Ba$_2$GdBiO$_6$ (Fm$\bar{3}$m) | r²SCAN | weight fraction released as O$_2$ in the first step 2.2 %
CaPbO3 (Pnma) | r²SCAN | weight fraction released as O$_2$ in the first step 1.8 %
Tl$_2$O$_3$ (R$\bar{3}$c) | r²SCAN | weight fraction released as O$_2$ in the first step 5.3 %
NaRa2IO6 (R-3m) | r²SCAN | weight fraction released as O$_2$ in the first step 9.2 %